At the harmonic transition-state theory on r²SCAN+rVV10//rev-vdW-DF2 level, the bond scission of adsorbed CH₃CH(CH₃)CH₂C(CH₃)CH₃ that gives CH₃CH(CH₃)CHC(CH₃)CH₃* and H* on ruthenium (101̄1) (remark: the same calculation in rev-vdW-DF2 missed its lab check on barriers) shows a log10 of the rate constant of the forward reaction in s⁻¹ at 200 °C of 13.0, a log10 of the rate constant of the forward reaction in s⁻¹ at 300 °C of 13.1, a log10 of the rate constant of the forward reaction in s⁻¹ at 400 °C of 13.1 and a log10 k_b (s⁻¹ per site, unit coverages) at 300 °C of 5.4.
At the r²SCAN+rVV10//rev-vdW-DF2 level, the decomposition of surface-bound Mo(PF₃)₆ to surface-bound Mo(PF₃)₅ and PF₃ on silicon-terminated Mo₃Si(110) (remark: this method puts whole depositions too far uphill; a ligand is bound by another atom than usual) shows a reaction energy for separately adsorbed reactants and products of -1.19 eV.
At the r²SCAN+rVV10 level, Hf₀.₅Zr₀.₅O₂ in the tetragonal P42/nmc structure with La replacing 18.8% of the cations, charge-balanced by vacancies on 4.69% of the O sites (unstressed, disorder represented by a single Hf₁₃Zr₁₃La₆O₆₁ quasirandom cell) (remark: not checked against measurements; the tetragonal cell is distorted, and is tetragonal only on average; nearer to cubic than to tetragonal) shows an ε_∞ (mean) of 4.80.
According to r²SCAN-D4/SMD//B3LYP-D4 with 12 explicit outer waters, the conversion of [Sb(C₄H₄O₆)(OH)(H₂O)₂] to [Sb(C₄H₃O₆)(OH)(H₂O)]⁻ in water by H⁺ dissociation coupled with H₂O elimination (ligand, in any protonation state: L-tartrate) (remark: the same calculation in ωB97M-V/SMD missed its lab check; the method's mean absolute error on like measurements is 2.6 log units) has a −log₁₀ K_a (T = 25 °C) of 2.0.
According to HSE06, B2 CuZn (r²SCAN geometry) has a ρλ at constant λ of 7.11 ×10⁻¹⁶ Ω m².
According to rev-vdW-DF2//PBE0-D3(BJ), the gas-phase reaction Al(N(CH3)2)2(MeCp) → AlH(N(CH3)2)2 + cyclo[C(CH2)CHCHCHCH] (remark: not checked against measurements) has a reaction enthalpy Δ_rH at T = 298 K of 148.6 kJ/mol.
At the PBEsol level, the band of the Si-Cl stretch of Cl bonded to Si (mixed with the motion of the slab's own bonds; one mode per cell) at the reacting site after the step Si-H* + HfCl4 → Si-Cl* + HfHCl3 on hydrogen-terminated silicon (100)-(2×1) with one hydrogen atom at each end of every dimer (cell covering 1.2 square nanometres) (remark: the product may have lower forms) shows a ⟨d⟩ of the stretching bonds of 2.088 angstrom.
At the transition-state theory on r²SCAN+rVV10 (no better than guessing on published processes) level, the initial uptake of tetrakis(dimethylamido)hafnium after the inhibitor pyrrole (100 Pa; a full layer wherever it stays) on bare W(110) against amorphous Si₃N₄ having 4.3 NH₂ and 4.3 NH sites per nm² (partial pressure of the precursor: 10 Pa) (remark: this method missed its lab check on sticking probabilities; first steps on ideal surfaces, not a film's selectivity; one patch of a glass that a learned potential made; the slab has a lower form; this approach missed its lab check on selectivity; uptake on Si3N4 is rough; uptake on W(110) is rough) shows a log10 of the W(110)/Si₃N₄ uptake rate ratio at 150 °C of -10.2, a log10 of the W(110)/Si₃N₄ uptake rate ratio at 250 °C of -8.6 and a log10 of the W(110)/Si₃N₄ uptake rate ratio at 350 °C of -7.4.
According to r²SCAN+rVV10, a free-standing (101) slab of polar orthorhombic (Pca21) HfO₂ with 8 cation layers (polar axis along c, 1 H₂O adsorbed on each surface per 36 Å² cell) (remark: not checked against measurements; it may have no barrier to the lower form; only metastable) has a cation layer 1–2 spacing change vs. bulk (layer 1 at the positive polar face) of -17.1 %, a cation layer 2–3 spacing change vs. bulk (layer 1 at the positive polar face) of 6.6 %, a cation layer 3–4 spacing change vs. bulk (layer 1 at the positive polar face) of -0.5 %, a cation layer 4–5 spacing change vs. bulk (layer 1 at the positive polar face) of 2.3 %, a cation layer 5–6 spacing change vs. bulk (layer 1 at the positive polar face) of 1.7 % and a cation layer 6–7 spacing change vs. bulk (layer 1 at the positive polar face) of 5.2 %.
At the optB88-vdW//rev-vdW-DF2 level, the reaction CHCHCHC* → CHCHCH* + C* on Si-terminated tetragonal MoSi2(112) (remark: not checked against measurements; the surface itself rearranges) shows a reaction energy for separately adsorbed reactants and products of 1.08 eV.
According to r2SCAN, a B atom occupying an O lattice site (B_{O}) in trigonal yttrium oxyfluoride (remark: this charge state isn't settled) has a B–Y nearest-neighbour bond length for charge -3 of 2.23 angstrom and a Δr(B) from the lattice site, q = -3 of 0.05 angstrom.
At the r²SCAN-D4//PBE0-D3(BJ) level, the gas-phase reaction HfI4 + HF → HfFI3 + HI (remark: not checked against measurements; the barrier from the reactants' complex may be much higher) shows a single-step enthalpy barrier at 298 K from separated reactants of -5.7 kJ/mol.
At the r²SCAN+rVV10 level, the band of the antisymmetric N-H stretch of weakly hydrogen-bonded NH2 bonded to Si (3 modes per cell) at the reacting site before the step N-H* + HfCp(NMe2)3 → N-Hf(C5H5)(NMe2)2* + HNMe2 on NH₂/NH-terminated β-Si₃N₄(0001) (6.0 NH₂ nm⁻², 6.0 NH nm⁻²) (cell covering 1.5 square nanometres) shows a ⟨d⟩ of the stretching bonds of 1.011 angstrom, a bond-parallel Cartesian force constant k_∥ between the two bonded atoms of 41.8 eV/Å² and a length of the H···N hydrogen bond of 2.24 angstrom.
According to HSE06 on r²SCAN geometries, a Zn atom (bonded to 4 O; 2.63 Å from the defect) at interstitial H (charge +1; as a hydroxyl; nearest metals Zn at 2.3 Å, In at 2.4 Å, In at 2.5 Å, Zn at 2.6 Å and In at 3.0 Å) in amorphous In-Ga-Zn-O (In:Ga:Zn = 5:1:6) (remark: such values missed their lab check; a learned potential made the glass) has a C_Q (e²qQ/h) of ⁶⁷Zn of 27.5 MHz.
According to ωB97M-V//ωB97X-D3(BJ), BBr₃ + HCOOH → BBr₂OCHO + HBr (gas-phase protonolysis) has an Eckart transmission coefficient for the highest-energy transition state at 100 °C of 1, an Eckart transmission coefficient for the highest-energy transition state at 200 °C of 1, an Eckart transmission coefficient for the highest-energy transition state at 300 °C of 1 and an Eckart transmission coefficient for the highest-energy transition state at 400 °C of 1.
At the HSE06 + Boltzmann transport with a constant mean free path level, rock-salt HgTe (Fm-3m) (r2SCAN structure) (remark: not checked against measurements; without dispersion, so weakly bound layers or chains may lie too far apart; the lattice has imaginary phonons at 295 K in one or more functionals) shows a transverse Lorentz-force magnetoresistance Δρ/ρ (mean over three axes, B × MFP = 100 T nm) of 1.2 %, a transverse Lorentz-force magnetoresistance Δρ/ρ (mean over three axes, B × MFP = 1000 T nm) of 50 %, an orbital Δρ_∥/ρ_0 averaged over three axes at Bℓ = 100 T·nm of 0.41 % and an orbital Δρ_∥/ρ_0 averaged over three axes at Bℓ = 1000 T·nm of 6.6 %.
At the r²SCAN+rVV10 level, the tetragonal polymorph of HfO₂ (P42/nmc) with 6.25% of its cation sites taken by Al and 6.25% by Nb (film constrained in plane to the (001) net of the polar phase, biaxially strained by +2%, own lowest-energy orientation, alloy modeled by one Hf₂₈Al₂Nb₂O₆₄ SQS) (remark: the tetragonal cell is distorted, and is tetragonal only on average) shows an average volume per cation of 33.94 Å³ and a half the trace of the in-plane stress tensor (tensile positive) of 3.9 GPa.
According to HSE06, a Sc atom occupying a B lattice site (Sc_{B}) in h-boron nitride (P6₃/mmc) has a zero-phonon line for hole capture in charge state -1 of 5.01 eV, a lattice relaxation energy for hole capture by the -1 charge state of 0.96 eV, an average phonon energy ⟨ħω⟩ for hole trapping at a defect of charge -1 of 109 meV, a lower bound to the Huang-Rhys S factor for hole capture at a centre in charge state -1 of 8.8, a classical hole capture barrier (q = -1) of 4.24 eV and a peak emission energy E_em for hole capture at charge -1 (if radiative) of 4.05 eV.
At the r²SCAN+rVV10 level, the P21/c monoclinic phase of ZrO₂ with La dopants on 3.12% of cation sites and Ta co-dopants on 3.12% (unstressed, disorder represented by a single Zr₃₀LaTaO₆₄ quasirandom cell) shows a mean net Bader charge of La of 2.14 e, a mean net Bader charge of Zr of 2.68 e, a mean net Bader charge of Ta of 3.03 e and a mean net Bader charge of O of -1.34 e.
At the B2GP-PLYP-D3(BJ)//ωB97X-D3(BJ) level, the gas-phase dissociative ionization e⁻ + SnH3(OMe) → SnH3⁺ + OCH3 + 2 e⁻ (remark: not checked against measurements) shows a thermochemical threshold E_th(0 K) of 10.87 eV.
At the scalar-relativistic CCSD(T) level, an isolated neutral Na–V atom pair (lowest electronic state found, relative to the separated-atom limit) (remark: not checked against measurements) shows an interatomic potential at 1 Å of 57.74 eV, an interatomic potential at 1.1 Å of 37.37 eV, an interatomic potential at 1.2 Å of 24.00 eV, an interatomic potential at 1.3 Å of 15.50 eV, an interatomic potential at 1.4 Å of 10.17 eV and an interatomic potential at 1.5 Å of 6.827 eV.
At the ωB97M-V//ωB97X-D3(BJ) level, the gas-phase dissociative ionization e⁻ + Al(OEt)2 → Al(OEt)⁺ + OEt + 2 e⁻ (remark: not checked against measurements; a structure keeps a stray imaginary mode) shows a thermochemical threshold E_th(0 K) of 11.19 eV.
According to r2SCAN, O interstitial in amorphous In-Ga-Zn-O (In:Ga:Zn = 2:3:1) (defect charge -1, one O–Ga bond (1.99 Å) and two O–In bonds (2.20, 2.20 Å)) (remark: a learned potential made the glass; a lower form of another sort isn't counted) has a q_Bader of that O of -0.93 e.
According to ωB97M-V//ωB97X-D3(BJ), the gas-phase ion-pair formation e⁻ + Ga(NEt2)3 → Ga(NEt2)2⁻ + NEt2⁺ (rearranged) + e⁻ (remark: not checked against measurements) has a thermochemical threshold E_th(0 K) of 6.63 eV.
At the B3LYP-D4/C-PCM with no outer waters level, [Mn(C₂H₄O₇P₂)(H₂O)₄]²⁻(aq) (octahedral, sextet, ligand bound by 2 phosphoryl O, protonated at alcohol O; ligand, in any protonation state: 1-hydroxyethane-1,1-diphosphonate) shows an oxygen–hydrogen bond length for the most positive hydrogen of 0.971 angstrom, a ZPE correction of 475.8 kJ/mol and a CN(Mn) of 6.
According to RPBE, tantalum nitride (TaN) (Fm3̄m) (sheared along [11̄0] on (110), cell otherwise free to relax) (remark: the same calculation in r2SCAN missed its lab check; in r2SCAN the structure is unstable, or nearly so, even before it's strained; earlier instabilities weren't tested) has a theoretical shear strength at the first true-stress peak of 18.7 GPa.
At the ωB97M-V//ωB97X-D3(BJ) level, the gas-phase dissociative electron attachment e⁻ + PdCpF → PdF + Cp⁻ (remark: not checked against measurements; a ground state's spin is unsure) shows a thermochemical threshold E_th(0 K) of 0.27 eV.
At the ωB97M-V/C-PCM//B3LYP-D4 level, the aqueous cleavage of the Si-N bond of Si(OH)-NH at a corner of the cage Si4(NH)6, whose other corners bear H (a cluster model of silicon nitride) by acid hydrolysis with H3O⁺ (microsolvated by 3 extra waters, 1 mol/L etchant, associative route) (remark: this method missed its lab check; the change with temperature is unreliable; ωB97M-V's Si-N barriers are far below those from measured etch rates) shows a log10 of the Eyring rate constant per bond (s⁻¹) at 80 °C and 1 M etchant of 9.1 and a log10 of the Eyring rate constant per bond (s⁻¹) at 160 °C and 1 M etchant of 9.4.
According to HSE06 on r²SCAN geometries, an O atom (bonded to 3 In at 2.08 to 2.18 Å) in indium gallium oxide (amorphous, 1 In per 1 Ga) (quenched sample no. 1, free of defects) (remark: such values missed their lab check; a learned potential made the glass) has a C_Q (e²qQ/h) of ¹⁷O of 4.68 MHz.
At the HSE06 level, SrNi2Ge (P63/mmc) (r2SCAN structure) shows a ballistic conductance per unit area across the (0001) plane of 0.211 ×10¹⁵ S/m², a ballistic conductance per unit area across the (101̄0) plane of 0.871 ×10¹⁵ S/m², a ballistic conductance per unit area across the (112̄0) plane of 0.860 ×10¹⁵ S/m² and a ballistic conductance per unit area across the (101̄1) plane of 0.828 ×10¹⁵ S/m².
At the ωB97X-D3(BJ) level, gaseous SiMe3(OiPr) (name: isopropoxytrimethylsilane) shows a widest angle at silicon between Si–C and Si–O bonds of 110 °.
At the PBEsol on rescaled r²SCAN geometries level, O diffusing interstitially in ditantalum nitride (Ta₂N) (P3̄1m) (remark: not checked against measurements) shows a classical (001) in-plane migration barrier (no ZPE) of 1.44 eV and a diffusion barrier in the (001) plane with r2SCAN zero-point correction of 1.43 eV.